Within PET-OMat-S (machine-learned potential), Hf3IrAu2Al3 (space group P-62m) is found to have a ΔE_f of -0.75 eV atom⁻¹. Within vdW-DF3-opt1, Cs2TeCl4Br2 (space group I4/mmm) is found to have a hole eff. mass (directional harmonic avg.) of 1.370 m_e. Within rVV10, Pb2CdZnO2S2 (space group P3m1) is found to have a ΔE_f of -1.01 eV atom⁻¹. Ca2ReRh3 (space group R-3m) was studied in DFT (PBEsol), where its ρ_calc equals 9.092 g/cm³, its mean distance to the closest neighbouring atom equals 2.683 angstrom, its a-axis lattice constant equals 5.519 angstrom, its c-axis lattice parameter equals 11.95 angstrom and its average Re-site bond length (6 nearest neighbors) equals 2.550 angstrom. Within optB88-vdW, InAlO3 (space group R3c) (-1.5% biaxial strain in the (0001) plane) is found to have an average electron effective mass of 0.31 m_e. D019 Co3Pt (space group P63/mmc) (spins 120° order) was studied in DFT (PBEsol), where its net magnetization equals 0.00 μ_B/atom. Within vdW-DF-C09, SrLiAs (space group P6_3/mmc) is found to have a B_0 of 44 GPa. Within B3PW91, Na4GaI5 (space group C2/m) is found to have a calculated direct band gap of 4.453 eV. Within MACE-MPA-0 (machine-learned potential), V5MnCo4 (space group P4/mmm) (remark: doubtful: it relaxed to a cell whose proportions differ from the given one's by over 8%) is found to have a C11 of 199.9 GPa, a C12 of 226.2 GPa, a C13 of 155.5 GPa, a C33 of 244.2 GPa and a C44 of 62.93 GPa. Within r2SCAN meta-GGA, ordered Rh5Si0.5Ge2.5 (space group Pm) is found to have an a-axis lattice constant of 5.471 angstrom, a length of lattice vector b of 3.926 angstrom, a c-axis lattice parameter of 10.47 angstrom, a ρ_calc of 10.49 g/cm³, a mean distance to the closest neighbouring atom of 2.412 angstrom and an angle between the a and c axes of the conventional cell of 90.02 deg. TiRuNi2Ge2 (space group P4mm) was studied in PET-OMat-S (machine-learned potential) (remark: without LO-TO splitting), where its maximum zone-center phonon frequency (no LO-TO splitting) equals 300 1/cm. Within DFT-LDA, GaCdBi2 (space group Fm-3m) is found to have a calculated energy gap of 0.00 eV. Within PET-MAD-S 1.6 (machine-learned potential), Mg4P2ClI (space group R-3m) is found to have a ΔE_f of -1.08 eV atom⁻¹. SiSb4Se7 (space group P-3m1) was studied in r2SCAN+rVV10, where its C33 equals 42.91 GPa, its C44 equals 22.15 GPa and its Poisson's ratio (Voigt–Reuss–Hill average) equals 0.233. Be2Zn2STe3 (space group Pmm2) was studied in DFT (PBEsol), where its hole eff. mass (directional harmonic avg.) equals 0.283 m_e and its median photon energy of the optical transitions equals 4.984 eV. C15H7Cl2N4O2 (space group P2_1/c) was studied in r2SCAN+D3(BJ), where its minimum first-shell distance around O equals 1.233 angstrom and its maximum first-shell bond length around oxygen equals 1.236 angstrom. Within r2SCAN meta-GGA, BaCaTi2O6 (space group Pmm2) (-1.2% (100) biaxial strain) is found to have a V/N of 12.1 A^3/atom. Within r2SCAN meta-GGA, Cs2CuTlF6 (space group Fm-3m) (on the lattice of Rb2CuTlF6) is found to have a near-Fermi-level density of states (DOS, window half-width ≈ 0.2 eV) of 0.344 states/eV per atom, a spin polarisation near the Fermi level of -62.53 % and a maximum site-projected spin moment of 0.553 μ_B. ordered Ge0.6Si0.4 (space group Imma) was studied in HSEsol, where its calculated direct band gap equals 0.962 eV. SnVMoS6 (space group P3m1) (pressure: 1 GPa) was studied in HSE06 hybrid DFT, where its near-Fermi-level density of states (DOS, window half-width ≈ 0.2 eV) equals 0.108 states/eV per atom, its spin polarisation near the Fermi level equals 30.41 % and its maximum site-projected spin moment equals 1.215 μ_B. NbSeTe (space group P1) was studied in PET-OMat-S (machine-learned potential) (remark: doubtful: it includes the strain energy of another functional's geometry), where its ΔE_f equals -0.62 eV atom⁻¹. ordered Ba0.5Sr0.5Zn (space group R3m) was studied in HSEsol, where its V/N equals 36.6 A^3/atom. Within SCAN, Na2InH5 (space group P4/mmm) is found to have a hole eff. mass (directional harmonic avg.) of 0.718 m_e. Within DFT-LDA, FeGeOS (space group P4/nmm) is found to have a calculated energy gap of 0.00 eV.